Simulation summary

Task: estimate the HSE12s result for a neutral Nb vacancy (next to 4 C and 2 N) in ZrNbCN (Pmm2) (32-atom cell).
Answer: DOS within ~0.4 eV of E_F 0.252 states/eV per atom

Q: What does LDA give for Fe7Co2 (#164)?
A: The magnetization M is 2.2 Bohr magnetons per atom.

Q: What does LDA give for Br on the S site (site 2 of 5) in Nb2W2S5Te3 (#8) (substitution level 1/10) (remark: doubtful: the cells may differ in a second way, such as a distortion that only some of them made, so their differences needn't come from the stated change)?
A: The DOS within ~0.4 eV of E_F is 0.378 states/eV per atom.

Q: What does HISS give for a (101)-oriented Rh2CoAl3 surface (#123) (11.1 Å thick layer) (remark: doubtful: it includes the strain energy of another functional's geometry)?
A: The surface energy γ is 2.8 J/m^2.

Q: What does r2SCAN give for RuPSe (P21/c)?
A: The V/N is 16 A^3/atom.

Task: estimate the HSE12 result for a (10-10)-oriented Sc6IrSb2 surface (#189) (13.2 Å thick layer).
Answer: work function Φ 3.1 eV

Q: What does PBEsol give for a (110)-oriented Sc4GeTe4 surface (#12) (15.1 Å thick layer)?
A: The surface energy γ is 1.1 J/m^2.

Task: estimate the PBEsol result for Co2NiCu (#156).
Answer: elastic stiffness c12 167.3 GPa, elastic stiffness c13 119.3 GPa, elastic stiffness c33 395.2 GPa, elastic stiffness c44 74.92 GPa, maximum site-projected spin moment 1.671 μ_B and ν_VRH 0.307

Task: estimate the PBEsol result for a (11-20)-oriented RuTlTeO6 surface (#149) (10.5 Å thick layer).
Answer: valence band maximum below the vacuum level 5.8 eV

Q: What does HSE06 give for a neutral Au monovacancy (7-fold site) in Au4In2Sb (#11) (28 atoms per supercell, pure elements as reference) (remark: doubtful: it includes the strain energy of another functional's geometry)?
A: The E_f is 0.6 eV.

Task: estimate the HSE06 result for a (11-20)-oriented Ba2AgAuAs2 surface (#187) (4.5 Å thick layer).
Answer: computed energy gap 1.2 eV

Q: What does PET-OMat-S (machine-learned potential) give for Sr3Au6Zn3AlGa2 (#22)?
A: The G_VRH is 12.90 GPa, the Young's modulus E in the Hill approximation is 36.21 GPa, the maximum zone-centre phonon frequency ω_max of the modelled cell is 228.8 cm-1, the energy of mixing ΔE_mix (reference states: SrAu2ZnGa and SrAu2ZnAl, both in space group I-4m2) is -1.463 meV per atom, the ν_VRH is 0.403 and the polycrystalline longitudinal sound velocity is 2.970 km/s.

Task: estimate the r2SCAN result for Co on the Rh site in NbRhAs2 (#62) (substitution level 1/8).
Answer: ΔE_sub 0.9 eV

Task: estimate the PET-MAD-S 1.6+D3(BJ) (machine-learned potential) result for a 2D form of CaFAt (#129) (1L).
Answer: enthalpy of formation -3.0 eV atom⁻¹

Task: estimate the PBEsol+U result for Mn on the Zn site in MgCdZn2O4 (#38) (substitution level 1/8).
Answer: total magnetic moment per cell 5 μ_B and maximum site-projected spin moment 4.560 μ_B

Q: What does r2SCAN+rVV10 give for Mg on the Ti site in tetragonal PbTiO3 (substitution level 1/8)?
A: The ΔE_sub is 5.7 eV.